First-principles data

According to r²SCAN+rVV10, a CaTiO3(001) [Pnma]/GdAlO3(100) [Pnma] junction, fit 4 has an ideal work of separation of 3.23 J m⁻², a minimum distance across the interface d_min of 1.90 Å and an interface dipole (ID) of -0.288 eV.
According to r²SCAN+rVV10 with HSE06 band edges, the NaBr(100) [Fm-3m]/BeTe(110) [F-43m] interface has a valence band lineup (NaBr measured from BeTe) of -2.36 eV and a conduction band lineup (NaBr measured from BeTe) of 0.596 eV.
According to r²SCAN+rVV10, a CaZrO3(010) [Pnma]/Cu2CdSnS4(001) [I-42m] junction has an ideal work of separation of 0.910 J m⁻², a minimum distance across the interface d_min of 1.97 Å and an interface dipole (ID) of -0.161 eV.
According to r²SCAN+rVV10 with HSE06 band edges, the LiOH(001) [P4/nmm]/Sr4As2O(001) [I4/mmm] interface has a valence band lineup (LiOH measured from Sr4As2O) of -4.14 eV and a conduction band lineup (LiOH measured from Sr4As2O) of 0.302 eV.
At the a dielectric-dependent hybrid with spin–orbit coupling level, the interface of CaSnO3 with AgNbO3, coherently strained to (001)-oriented Sr0.5Ca0.5HfO3 (remark: this method failed a lab check: barrier for electrons) shows a conduction band lineup (AgNbO3 measured from CaSnO3) of -0.903 eV.
According to r²SCAN+rVV10 with HSE06 band edges, the BiO2(100) [C2/c]/BaSb2O6(10-11) [P-31m] interface, fit 2 has a valence band lineup (BiO2 measured from BaSb2O6) of 2.32 eV and a conduction band lineup (BiO2 measured from BaSb2O6) of -0.239 eV.
According to r²SCAN with hybrid band edges, amorphous Si0.7Al0.3O1.85 on GaN (remark: a learned potential made the glass) has a VBO (barrier for holes) of 1.79 eV.
According to r²SCAN+rVV10 with HSE06 band edges, the SnO2(110) [P4_2/mnm]/GaP(110) [F-43m] interface has a valence band lineup (SnO2 measured from GaP) of -2.51 eV and a conduction band lineup (SnO2 measured from GaP) of -1.87 eV.
At the PBE0 level, NaMgZnAlS4 (I-4, no. 82) shows a total magnetic moment per atom of 0.00 μB/atom.
According to r²SCAN+rVV10 with HSE06 band edges, the LiF(100) [Fm-3m]/CoAl2O4(110) [Fd-3m] interface, fit 2 has a valence band lineup (LiF measured from CoAl2O4) of -4.31 eV and a conduction band lineup (LiF measured from CoAl2O4) of 2.45 eV.
According to r²SCAN, NaCl-type PaN has a G of 101 GPa and a modulus of elasticity of 265 GPa.
At the r²SCAN+rVV10 with HSE06 band edges level, the GaAs(110) [F-43m]/CrN(100) [Fm-3m] interface shows a valence band lineup (GaAs measured from CrN) of 0.275 eV and a conduction band lineup (GaAs measured from CrN) of -0.0378 eV.
According to r²SCAN+rVV10 with HSE06 band edges, the Ir(100) [Fm-3m]/SnF3(100) [Fm-3m] contact (remark: this method failed a lab check: a barrier's change between two metals on one substrate) has an n-type Schottky barrier of 2.88 eV and a p-type Schottky barrier of 1.10 eV.
According to r²SCAN+rVV10 with HSE06 band edges, the LiF(100) [Fm-3m]/BaZnO2(10-10) [P3_121] interface has a valence band lineup (LiF measured from BaZnO2) of -3.54 eV and a conduction band lineup (LiF measured from BaZnO2) of 4.33 eV.
At the r²SCAN+rVV10 level, a NbN(10-10) [P-6m2]/GaN(100) [F-43m] junction (remark: this method failed a lab check: work of separation) shows an ideal work of separation of 1.14 J m⁻².
At the r²SCAN+rVV10 level, Fm-3m YP(100) on Pnma SrSnO3(010) shows a minimum distance across the interface d_min of 2.37 Å and an interface dipole (ID) of 0.694 eV.